Simulation summary

clean monoclinic ZrO2(-111) slab, C atom (bonded to 2 H, C and Zn, and to Zr of the surface) of intact adsorbed ZnEt2, coverage 0.75 per nm²; HSE06 ΔSCF on r²SCAN+rVV10 geometries (remark: its lab check passed, but had no case like this); core-level C 1s binding energy (from the vacuum level of the adsorbate-free surface, calibrated to one measured line) 288.56 eV
amorphous In-Ga-Zn oxide (In:Ga:Zn = 10:1:1), O atom (neighbours In at 2.16 Å (which has 5 O), In at 2.18 Å (5 O), Zn at 2.22 Å (5 O), In at 2.29 Å (6 O); 2.15 Å from the defect) at an O vacancy (charge +2; the missing O was bonded to 2 In and 1 Zn; nearest metals Zn at 1.7 Å, In at 2.5 Å, In at 2.6 Å, In at 3.4 Å and In at 3.5 Å); r²SCAN with a full core hole (remark: such values missed their lab check; a learned potential made the glass); shift of the onset of the O K-edge absorption (relative to the same atom without the defect) 0.04 eV; shift of the centroid of the O K-edge absorption (relative to the same atom without the defect) -0.09 eV
amorphous indium gallium zinc oxide with an atomic ratio of In:Ga:Zn = 3:2:1, O atom (neighbours Zn at 1.90 Å (which has 4 O), Zn at 1.99 Å (4 O), In at 2.14 Å (6 O), In at 2.42 Å (6 O)), defect-free, quenched sample 7, 1 eV broadening, energy scale calibrated to ZnO's measured peak; r²SCAN with half a core hole (remark: such values missed their lab check; a learned potential made the glass); onset of the O K-edge absorption (where the cross-section reaches 0.25 Mb) 531.50 eV; centroid of the O K-edge absorption (over 528 to 548 eV) 538.69 eV; peak energy of the O K-edge absorption (1st of 3 peaks) 533.9 eV; peak energy of the O K-edge absorption (2nd of 3 peaks) 537.3 eV; peak energy of the O K-edge absorption (3rd of 3 peaks) 542.4 eV
amorphous indium gallium zinc oxide with an atomic ratio of In:Ga:Zn = 5:1:6, O atom (bonded to 1 In and 3 Zn at 1.92 to 2.27 Å), defect-free, quenched sample 6; LAK on r²SCAN geometries (remark: such values missed their lab check; a learned potential made the glass; the sign means little, as η is near 1); quadrupole coupling C_Q of ¹⁷O 1.09 MHz
Ru(0001) with 1 ML of H in fcc sites, F atom (bonded to C) of intact adsorbed CF, coverage 0.99 per nm²; PBEsol ΔSCF on r²SCAN+rVV10 geometries (remark: not checked against measurements; at best metastable, as a reacted form is lower; a bond of the surface opens); core-level F 1s binding-energy shift (relative to F bonded to H in gaseous HF, after adding the adsorbate-free surface's work function) -3.26 eV
cubic tantalum carbide (space group #225), randomly placed Cu atoms on Ta sites, 12.0 per 100 lattice sites, or 24% of the Ta sites; DFT (PBEsol) (remark: not fully relaxed); shortest distance from Cu to the nearest Cu 2.67 Å; shortest distance from Cu to the nearest Ta 2.76 Å; shortest distance from Cu to the nearest C 1.95 Å; shortest distance from Ta to the nearest Ta 3.00 Å; shortest distance from Ta to the nearest C 2.05 Å; shortest distance from C to the nearest C 2.32 Å
surface step Cu(CF3C(O)CC(CF3)O)* → Cu* + CF3C(O)CC(CF3)O* on the Al/Cu-terminated η2-CuAl(001) surface (axes b < c < a); rev-vdW-DF2 (remark: this method missed its lab check; an earlier saddle may be higher); activation barrier from the adsorbed reactant 0.20 eV
Al–As bond oxidation in Al(OH)2(H2O)-AsH2 (AlAs cluster model) by aqueous Br2, 3 further explicit waters, etchant at 1 mol/L, multistep oxidation; ωB97M-V/SMD//B3LYP-D4 (remark: this method missed its lab check; rough, as its top isn't a saddle; the metal has fewer neighbors than in many solids, so may react far more easily than its film; the metal may hold too few waters; ωB97M-V's barriers on metals are below measured ones); gas-phase electronic part of the Gibbs energy barrier at 25 °C -145.4 kJ/mol; continuum solvation part of the Gibbs energy barrier at 25 °C 79.8 kJ/mol; zero-point part of the Gibbs energy barrier at 25 °C 10.7 kJ/mol; thermal enthalpy part of the Gibbs energy barrier at 25 °C -3.0 kJ/mol; entropic (-TΔS) part of the Gibbs energy barrier at 25 °C 62.6 kJ/mol
diamond-cubic germanium (space group #227), magnesium interstitial defect, charge +2; PBEsol (partly with r²SCAN force constants) + T-matrix (remark: not checked against measurements; the host's gap nearly or wholly closes in this functional); lowest resonant phonon-scattering frequency (sharp or broad, from the scattering phase shifts) 3.4 THz
cubic cobalt disilicide (space group #225), cleavage through a sheet of O on Si sites in the (111) plane, fluorite-type structure, 2.05 O per nm² or 1 per 4 primitive cells of the plane, neutral cell, cut between atomic planes 1.53 Å apart, with Si outermost on both sides, with O on the relaxed surface after cleaving; r2SCAN meta-GGA (remark: r2SCAN probably overstates the clean faces' magnetism); work function (of the face with O) 4.95 eV
monoclinic HfO2 (space group P21/c), Nb on Hf's site next to Si on Hf's site, net spin 0 μB at charge +1 and 1 μB at charge 0; r2SCAN meta-GGA (remark: from an extrapolated curve; such barriers missed their lab check, and real ones can be far lower); classical capture barrier from the configuration-coordinate curves (electron capture at charge +1) 0.05 eV
La substituting for Zr in amorphous ZrB2, mean over sites; PBEsol on r²SCAN geometries (remark: not checked against measurements; a learned potential made the glass; sites were chosen for an easy hop of the host's atom); binding energy to a neighbouring Zr vacancy (positive if they attract) 0.52 eV; barrier to hop into a neighbouring Zr vacancy 0.61 eV; activation energy of the vacancy hop relative to Zr's own (barrier difference less binding) -1.53 eV